Simulation summary

GaAl$_{4}$Se$_{7}$ (space group Pmn2$_{1}$) by HISS (remark: doubtful: the average over energy may be far from the value at the Fermi level itself, and can even change the other way) -> density of states N(E) averaged over approximately E$_{F}$ ± 0.4 eV 0.227 states/eV per atom
CaMgAl$_{4}$ (space group F$\bar{4}$3m) by optB88-vdW -> density of states N(E) averaged over approximately E$_{F}$ ± 0.4 eV 0.547 states/eV per atom
Sc3Rh2In4 (space group P-6), Ga substituting for In (12-fold site), 1 in 12 by PBEsol -> density of states N(E) averaged over approximately E$_{F}$ ± 0.4 eV 0.545 states/eV per atom
Sc$_{7}$BiTe$_{2}$Se$_{2}$ (space group P1), far pair by PBEsol -> density of states N(E) averaged over approximately E$_{F}$ ± 0.4 eV 0.902 states/eV per atom
NbAu$_{2}$ (space group P6/mmm) by N12 -> density of states N(E) averaged over approximately E$_{F}$ ± 0.4 eV 0.386 states/eV per atom
Ta$_{2}$WMoS$_{8}$ (space group P3m1), substitutional chlorine impurity at the sulfur site (site 6 of 8), 1 in 32 by v2-sregTM (remark: doubtful: the cells may differ in a second way, such as a distortion that only some of them made, so their differences needn't come from the stated change) -> density of states N(E) averaged over approximately E$_{F}$ ± 0.4 eV 0.365 states/eV per atom
PdNb$_{2}$Te$_{6}$, substitutional molybdenum impurity at the niobium site in a sheet, 1 in 6 by r²SCAN+SOC -> density of states N(E) averaged over approximately E$_{F}$ ± 0.4 eV 0.298 states/eV per atom
PdWP$_{2}$ (space group P6$_{3}$/mmc), substitutional sulfur impurity at the phosphorus site, 1 in 16 by r²SCAN+SOC -> density of states N(E) averaged over approximately E$_{F}$ ± 0.4 eV 0.271 states/eV per atom
Ga$_{4}$NP$_{2}$Sb (space group Pmm2) by HSE06 -> density of states N(E) averaged over approximately E$_{F}$ ± 0.4 eV 0.068 states/eV per atom
Ca2MgPt4Ge3 (space group C222), Au substituting for Pt (site 2 of 3), 1 in 12 by r2SCAN (remark: doubtful: the cells may differ in a second way, such as a distortion that only some of them made, so their differences needn't come from the stated change) -> density of states N(E) averaged over approximately E$_{F}$ ± 0.4 eV 0.472 states/eV per atom
CaZn$_{2}$Ga$_{3}$ (space group P6/mmm) by HSE06 -> density of states N(E) averaged over approximately E$_{F}$ ± 0.4 eV 0.295 states/eV per atom
LaIrSiN (space group P4/nmm), Sb substituting for Ir, 1 in 8 by r2SCAN -> density of states N(E) averaged over approximately E$_{F}$ ± 0.4 eV 0.304 states/eV per atom
BaPdRhGe2 (space group I-4m2), Ag substituting for Pd, 1 in 5 by HSE06 -> density of states N(E) averaged over approximately E$_{F}$ ± 0.4 eV 0.498 states/eV per atom
Zr$_{4}$CoPd (space group P4/mcc) by PBEsol -> density of states N(E) averaged over approximately E$_{F}$ ± 0.4 eV 1.135 states/eV per atom
CaNiCu$_{4}$ (space group P$\bar{6}$m2), neutral native calcium interstitial, 36-atom cell by PBEsol -> density of states N(E) averaged over approximately E$_{F}$ ± 0.4 eV 0.408 states/eV per atom
Ca$_{3}$Zn$_{2}$Ga$_{9}$ (space group C2/m) by optB88-vdW -> density of states N(E) averaged over approximately E$_{F}$ ± 0.4 eV 0.338 states/eV per atom